Calculated properties

At the r2SCAN level, Ni2PAs [P-6m2] shows a DOS near EF (about ±0.2 eV) of 0.415 states/eV per atom.
At the PBE level, K4RuIrO6 [C2] shows a heat of formation of -1.10 eV/atom.
At the optB88-vdW level, AlInPAs [Pmm2] shows a volume of 25.2 Å³/atom.
At the r2SCAN level, ordered Ge₀.₅Si₀.₅O₂ [P321] (-2% isotropic strain within the (0001) plane) shows a strain perpendicular to the (0001) plane of 0.616 %.
According to SevenNet-l3i5 (machine-learned potential), WTaSi₄ [C2/m] (uniaxial strain ∥ [100]: -3%) has an E(ε) − E(0) of 12.55 meV atom⁻¹ and a σ_uniaxial (tensile > 0) of -9.640 GPa.
At the SevenNet-0 (machine-learned potential) level, ZnPbSe₂ [P3m1] (remark: doubtful: it includes the strain energy of another functional's geometry) shows a heat of formation of -0.51 eV/atom.
According to PBE, SnHfSr₂O₆ [P4/m] (uniaxial strain ∥ [100]: -0.8%) has a c lattice constant of 4.186 angstrom, a crystal density of 6.827 g/cm3, a mean distance to the closest neighbouring atom of 2.189 angstrom, a minimum first-shell coordination distance d_min of Sn of 2.063 angstrom, a first-shell Sn bond distance (max.) of 2.093 angstrom and an average transverse strain of 0.200 %.
According to LDA, TaNbN2 [P-6m2] (P-6m2 order with 25% unlike pairs) has a DOS near EF (about ±0.4 eV) of 0.099 states/eV per atom.
At the rVV10 level, GaInAsSb [Cm] shows a volume of 30.3 Å³/atom.
At the PBE+U level, Zr₂MnLiF₁₁ [C2/m] shows a unit cell dimension a of 9.033 angstrom, a b of 6.805 angstrom, a c lattice constant of 7.928 angstrom and a ∠(a, c) of the conventional cell of 116.8 °.
According to PBE, MoZr₃Se₄Te₄ [P3m1] has a DOS near EF (about ±0.4 eV) of 0.476 states/eV per atom.
According to PBE, ZnLa2P2Te [P-6m2] has a mh* (harmonic average over directions) of 0.494 mₑ, a C11 of 63.14 GPa, a C12 of 35.27 GPa, a C13 of 34.32 GPa and a C33 of 82.70 GPa.